Simulation summary

crystal  system  method  remark  segregation energy ΔE_seg from a bulk Ru substitutional site (negative if bound) [eV]
Si solute at the Σ13 (31-40)/[0001] symmetrical tilt grain boundary of hcp Ru  substitutional at a Ru site 0.6 Å from the GB plane, one solute per 0.83 nm²  r2SCAN  this method missed its lab check  -1.45